{"compound": "Heusler MnCo2Si", "system": "biaxial ε_∥ = +1%, (001) plane", "method": "HSE06 hybrid DFT", "net spin moment [μ_B/atom]": 1.27, "experiment": "unstrained MnCo2Si (L2_1 Heusler, Fm-3m): saturation moment per atom = 1.23 μB"}
{"compound": "FeGa", "space_group": "#191", "method": "DFT (PBEsol)", "K_0 [GPa]": 141}
{"compound": "Sr2AgAl", "space_group": "#225", "system": "lattice parameters set to Sr2AgZn values", "method": "r2SCAN meta-GGA", "density of states within about 0.2 eV of the Fermi energy [states/eV per atom]": 0.769, "mean magnitude of the group velocity on the Fermi surface [10⁵ m/s]": 4.699, "Drude plasma energy ħω_p averaged over directions [eV]": 4.247, "ρ × λ (directional average) [10⁻¹⁶ Ω m²]": 15.21}
{"compound": "KTlTeSe4", "space_group": "#8", "system": "ε_biax = +2.4% in the (001) plane, all other strains zero", "method": "DFT (PBEsol)", "strain energy per atom [meV/atom]": 5.324, "mean in-plane stress σ_∥ (positive = tensile) [GPa]": 1.135}